monoclinic RhSi (space group P2₁/c, monoclinic) by DFT (r2SCAN) => mean distance from the Rh site to its 13 nearest neighbours 2.720 Å